{"formula": "Si(100)-(2×1), with one NH2 and one H on each dimer, and every NH2 on the same side of the row", "case": "band of the antisymmetric N-H stretch of weakly hydrogen-bonded NH2 bonded to Si (one mode per cell) at the reacting site after the step N-H* + MoO2Cl2 → N-MoO2Cl* + HCl, 1.2 nm² cell", "xc": "rev-vdW-DF2", "remark": "the product may have lower forms", "harmonic wavenumber [cm-1]": 3505}
{"formula": "α-cristobalite SiO2(101) with 4.9 OCH3 per nm²", "case": "band of the umbrella of CH3 bonded to O (mixed with the antisymmetric deformation of CH3 bonded to O; 8 modes per cell), 1.6 nm² cell", "xc": "PBEsol", "remark": "such values missed their lab check in r2SCAN+rVV10", "harmonic wavenumber (intensity-weighted mean) [cm-1]": 1409}
{"formula": "hydroxylated α-Al2O3(0001) surface with 15.3 bridging OH groups per nm²", "case": "band of the O-H stretch of OH bonded to two Al (the higher in wavenumber of 2 such; 3 modes per cell) at the reacting site before the step O-H* + HfI4 → O-HfI3* + HI, 1.4 nm² cell", "xc": "r²SCAN+rVV10", "remark": "such values missed their lab check in r2SCAN+rVV10", "harmonic wavenumber (intensity-weighted mean) [cm-1]": 3865, "anharmonic wavenumber (Morse estimate) [cm-1]": 3678, "harmonic wavenumber with D in place of H [cm-1]": 2813}
{"formula": "CuAu-I ordered InGaAs2", "sg": "P-4m2", "case": "C on As's site, In and Ga in alternate (001) planes (the real alloy is mostly random), charge -1, C2v symmetry, local vibrational mode: the 3rd highest of 3", "xc": "r2SCAN", "harmonic wavenumber [cm-1]": 512, "harmonic wavenumber (64-site cell, one k-point) [cm-1]": 503, "harmonic wavenumber (¹³C in place of ¹²C at the defect's C) [cm-1]": 493}